1. tetragonal SrTiO3 [I4/mcm], vacancy of Ti, charge -3, spin 1/2, about C1 symmetry, nucleus: Sr with 12 O at 2.44 to 2.97 Å, 2.44 Å from the atom with the most spin, mean of 2 alike: PBEsol on HSE06 geometries (remark: this charge is never the stable one; some of the distortion may be the host's own; the isotropic part lacks core polarization) isotropic ⁸⁷Sr hyperfine coupling a 2.56 MHz, axial ⁸⁷Sr hyperfine coupling b (A∥ = a + 2b) -0.24 MHz